Calculated properties

monoclinic Ca2FeNb2O8 (C2/c) by r²SCAN+U -> average iron spin moment with its induced spin polarisation included 4 μ_B
monoclinic Zr4Mn2In5 (P2/m) by DFT-r2SCAN -> average manganese spin moment with its induced spin polarisation included 2.41 μ_B
triclinic Ca2Cu(SeO2Cl)2(SeO3)2 (P-1) by r²SCAN+U -> average copper spin moment with its induced spin polarisation included 1 μ_B
orthorhombic K3Cu2Cl6 (Immm) by DFT-r2SCAN -> average copper spin moment with its induced spin polarisation included 0.29 μ_B
monoclinic MgFeGa4O8 (Cm) by r²SCAN+U -> average iron spin moment with its induced spin polarisation included 4 μ_B
monoclinic GdCrOS2 (C2/m) by DFT-r2SCAN -> average gadolinium spin moment with its induced spin polarisation included 7 μ_B
monoclinic C6H6MnN4S2 (P21/c) by r²SCAN+rVV10 -> average manganese spin moment with its induced spin polarisation included 5 μ_B
monoclinic AgNiTiS3 (P21/m) by DFT-r2SCAN -> average nickel spin moment with its induced spin polarisation included 0.79 μ_B
orthorhombic Cs2MnSiO4 (Cmc21) by r²SCAN+U -> average manganese spin moment with its induced spin polarisation included 5 μ_B
RaVSe3 (Cmc21) by r²SCAN+rVV10 -> average vanadium spin moment with its induced spin polarisation included 1 μ_B
B2 EuCd by r²SCAN+U -> average europium spin moment with its induced spin polarisation included 7.33 μ_B
Y4SiSb2 (I-42d) by DFT-r2SCAN -> average yttrium spin moment with its induced spin polarisation included 0.46 μ_B